Calculated properties

oxygen-vacancy–hydrogen complex near the amorphous SiO2/amorphous InGaZnO4 interface (model no. 2), 3.4 Å into the amorphous InGaZnO4 from interface 2 | r2SCAN meta-GGA (remark: one site in one model; the glass itself may hold the carrier; the passivant doesn't stay bonded at the defect; includes a wider rearrangement of the stack; its depth differs with its charge; the same calculation in HSE06 missed its lab check) | thermodynamic charge-state transition energy (+3/+1) measured from the valence band top of amorphous InGaZnO4 1.28 eV